Simulation summary

With DFT-r2SCAN, we obtain for cubic ruthenium (Ru) (Fm3̄m) (in tension along [221], other stresses relaxed) (remark: past the first instability in r2SCAN) a volume change (at 5% tensile strain) of 2.9 %, a volume change (at 7.5% tensile strain) of 4.4 %, a volume change (at 10% tensile strain) of 5.9 %, a volume change (at 12.5% tensile strain) of 7.2 %, a volume change (at 15% tensile strain) of 8.2 % and a volume change (at 16.2% tensile strain) of 8.6 %.
Calculations on a strontium-on-hafnium substitution in ferroelectric orthorhombic hafnium oxide (charge -1, spin 1/2, about C1 symmetry, nucleus: Hf with 7 O at 2.04 to 2.25 Å, 3.11 Å from the atom with the most spin) with r2SCAN on HSE06 geometries (remark: this charge is never the stable one; the electron may be partly the host's own) yield a net spin on the atom (in its Voronoi cell) of -0.005 electrons.
Calculations on Ta on Cd's site in zinc-blende CdTe (F-43m) (net spin 0 μB at charge +3 and 1 μB at charge +2) with DFT-HSE06 (remark: such barriers missed their lab check, and real ones can be far lower) yield a Marcus capture barrier (electron capture at charge +3) of 0.92 eV, a classical capture barrier from the configuration-coordinate curves (hole capture at charge +2) of 0.00 eV and a Marcus capture barrier (hole capture at charge +2) of 0.01 eV.
Calculations on wurtzite ZnO with 33.3% Co on the cation sublattice (stress-free, one quasi-random Zn32Co16O48 cell) with DFT-HSE06 (remark: not checked against measurements; an electronic state is unsure) yield a longitudinal sound speed along c at open circuit of 6.43 km/s.